DFT results

ZnAu2Cu [P4/mmm]
functional: r²SCAN
imaginary part of the dielectric constant due to interband transitions at 3 eV: 9.2
imaginary part of the dielectric constant due to interband transitions at 5 eV: 4.5

Au6Mg3Sr2 [R-3c]
functional: r²SCAN
imaginary part of the dielectric constant due to interband transitions at 0.5 eV: 92
imaginary part of the dielectric constant due to interband transitions at 0.75 eV: 45
imaginary part of the dielectric constant due to interband transitions at 1 eV: 32
imaginary part of the dielectric constant due to interband transitions at 1.25 eV: 22
imaginary part of the dielectric constant due to interband transitions at 1.5 eV: 21
imaginary part of the dielectric constant due to interband transitions at 2 eV: 15

Nb4GeC2 [Cmcm]
functional: r²SCAN
imaginary part of the dielectric constant due to interband transitions at 3 eV: 14
imaginary part of the dielectric constant due to interband transitions at 5 eV: 11

ZnNbTi2 [P4/mmm]
functional: r²SCAN
imaginary part of the dielectric constant due to interband transitions at 3 eV: 14
imaginary part of the dielectric constant due to interband transitions at 5 eV: 9.5

BiIn2 [Immm]
functional: r2SCAN+rVV10
imaginary part of the dielectric constant due to interband transitions at 0.5 eV: 45
imaginary part of the dielectric constant due to interband transitions at 0.75 eV: 27
imaginary part of the dielectric constant due to interband transitions at 1 eV: 37
imaginary part of the dielectric constant due to interband transitions at 1.25 eV: 44
imaginary part of the dielectric constant due to interband transitions at 1.5 eV: 32
imaginary part of the dielectric constant due to interband transitions at 2 eV: 18

TaWIr2 [P4/mmm]
functional: r²SCAN
imaginary part of the dielectric constant due to interband transitions at 3 eV: 22
imaginary part of the dielectric constant due to interband transitions at 5 eV: 14

Ni2PdCu6 [P-6m2]
functional: r²SCAN
imaginary part of the dielectric constant due to interband transitions at 3 eV: 9.4
imaginary part of the dielectric constant due to interband transitions at 5 eV: 6.9

UOs2 [Fd-3m]
functional: r²SCAN
imaginary part of the dielectric constant due to interband transitions at 0.5 eV: 119
imaginary part of the dielectric constant due to interband transitions at 0.75 eV: 81
imaginary part of the dielectric constant due to interband transitions at 1 eV: 73
imaginary part of the dielectric constant due to interband transitions at 1.25 eV: 70
imaginary part of the dielectric constant due to interband transitions at 1.5 eV: 47
imaginary part of the dielectric constant due to interband transitions at 2 eV: 29

Zn2Pd3Ba3 [Cmcm]
functional: r²SCAN
imaginary part of the dielectric constant due to interband transitions at 0.5 eV: 69
imaginary part of the dielectric constant due to interband transitions at 0.75 eV: 37
imaginary part of the dielectric constant due to interband transitions at 1 eV: 28
imaginary part of the dielectric constant due to interband transitions at 1.25 eV: 24
imaginary part of the dielectric constant due to interband transitions at 1.5 eV: 18
imaginary part of the dielectric constant due to interband transitions at 2 eV: 13

Zn2Zr2Mg [P4/mbm]
functional: r²SCAN
imaginary part of the dielectric constant due to interband transitions at 0.5 eV: 46
imaginary part of the dielectric constant due to interband transitions at 0.75 eV: 38
imaginary part of the dielectric constant due to interband transitions at 1 eV: 35
imaginary part of the dielectric constant due to interband transitions at 1.25 eV: 31
imaginary part of the dielectric constant due to interband transitions at 1.5 eV: 30
imaginary part of the dielectric constant due to interband transitions at 2 eV: 20

AuRhHf4 [P4/mmm]
functional: r²SCAN
imaginary part of the dielectric constant due to interband transitions at 3 eV: 17
imaginary part of the dielectric constant due to interband transitions at 5 eV: 9.5

AlCu2Ca2 [Immm]
functional: r²SCAN
imaginary part of the dielectric constant due to interband transitions at 3 eV: 4.0
imaginary part of the dielectric constant due to interband transitions at 5 eV: 4.6

AlRh2Mg [P4/mmm]
functional: r²SCAN
imaginary part of the dielectric constant due to interband transitions at 0.5 eV: 23
imaginary part of the dielectric constant due to interband transitions at 0.75 eV: 19
imaginary part of the dielectric constant due to interband transitions at 1 eV: 18
imaginary part of the dielectric constant due to interband transitions at 1.25 eV: 16
imaginary part of the dielectric constant due to interband transitions at 1.5 eV: 16
imaginary part of the dielectric constant due to interband transitions at 2 eV: 15

Zn3In [Cmcm]
functional: r²SCAN
imaginary part of the dielectric constant due to interband transitions at 0.5 eV: 112
imaginary part of the dielectric constant due to interband transitions at 0.75 eV: 78
imaginary part of the dielectric constant due to interband transitions at 1 eV: 56
imaginary part of the dielectric constant due to interband transitions at 1.25 eV: 47
imaginary part of the dielectric constant due to interband transitions at 1.5 eV: 41
imaginary part of the dielectric constant due to interband transitions at 2 eV: 36

Bi2GaAu4Sb [P2/m]
functional: r²SCAN
imaginary part of the dielectric constant due to interband transitions at 0.5 eV: 165
imaginary part of the dielectric constant due to interband transitions at 0.75 eV: 95
imaginary part of the dielectric constant due to interband transitions at 1 eV: 51
imaginary part of the dielectric constant due to interband transitions at 1.25 eV: 36
imaginary part of the dielectric constant due to interband transitions at 1.5 eV: 30
imaginary part of the dielectric constant due to interband transitions at 2 eV: 21

Rh2Ce [Fd-3m]
functional: r²SCAN
imaginary part of the dielectric constant due to interband transitions at 3 eV: 19
imaginary part of the dielectric constant due to interband transitions at 5 eV: 9.3